Calculated properties

r2SCAN meta-GGA gives S at the Σ9 (221)[1-10] symmetric tilt boundary in face-centred cubic Cu (taking the place of copper atoms, 2.61 solute atoms per square nanometre) a minimum S-Cu distance of 2.36 Å, a net Bader charge of the S solute atom of -0.79 e and a change in grain boundary normal expansion with respect to the clean boundary of 0.04 Å.